Q: What does r2SCAN give for AsBeCs (Imma)?
A: The total magnetic moment per atom is 0.00 Bohr magnetons per atom.

Task: estimate the r2SCAN+rVV10 result for PSnSr (P4/nmm).
Answer: largest plasma energy ħω_p along any direction 4.91 eV and ħω_p,max − ħω_p,min 3.06 eV

Q: What does PBEsol give for Ac2PdTl4In4 (P4/mmm)?
A: The logarithmic average phonon frequency ω_log is 6.5 meV, the intrinsic London penetration depth is 54 nm, the clean-limit coherence length is 1272 nm and the λ × mean-squared phonon energy is 34 meV².

Task: estimate the PBE result for CdO₆Sb₂ (P3̄1m).
Answer: average volume per atom 13.4 Å³ per atom

Q: What does PBEsol give for the (130) surface of Cr3GeC (Cmcm)?
A: The surface energy is 1.81 J/m^2.

Task: estimate the r2SCAN result for H₆K₃Re (Fm3̄m).
Answer: E_f -0.14 eV atom⁻¹

Q: What does r2SCAN give for Lu3Ir (Pnma)?
A: The total magnetic moment per atom is 0.00 Bohr magnetons per atom.

Q: What does r2SCAN, for the best-conducting or the mean polarisation give for Ag₃Mg₅Sb (P6₃/mcm)?
A: The Epl of the lowest plasmon mode (best-conducting or average polarization) is 11.30 eV.

Task: estimate the phonons alone in r2SCAN, at 300 K result for CoNbP₂ (P6₃/mmc).
Answer: electronic mean free path ℓ at T = 300 K calculated with r²SCAN 7.9 nm

Q: What does HSE06 give for double perovskite Ba₂MgO₆Te?
A: The calculated lowest direct bandgap is 4.11 eV, the D_calc is 6.48 g/cm³ and the E_hull (compound itself excluded from the hull) is -70 meV atom⁻¹.

Q: What does r2SCAN give for TlCdF3 (Pm-3m)?
A: The D_calc is 7.24 g/cm³, the E_hull (compound itself excluded from the hull) is 8 meV atom⁻¹ and the crystal binding energy relative to isolated atoms is 3.41 eV atom⁻¹.
When it is measured, the density is 7.309 g/cm³ (perovskite (cubic), 298 K, X-ray).

Task: estimate the PBEsol result for IrTcTi₂ (Fm3̄m).
Answer: E_f -0.84 eV atom⁻¹

Task: estimate the r2SCAN result for Mg₂S₄Sn (I4̄).
Answer: E_f -1.10 eV atom⁻¹

Task: estimate the r2SCAN result for sodium metaantimonite (C2/c).
Answer: ε(0) 17.8

Q: What does anisotropic Eliashberg theory in PBEsol give for CN₃Ti₄ (Pm3̄m)?
A: The Tc obtained by solving the anisotropic Eliashberg equations is 4.2 K.

Q: What does r2SCAN give for Al₇Mg₅N₁₈ScSi₅ (P1)?
A: The optical dielectric constant is 4.28, the frequency of the lowest Γ-point optical mode is 126 cm-1 and the highest zone-centre phonon wavenumber with the longitudinal-optical (LO) correction is 1030 cm-1.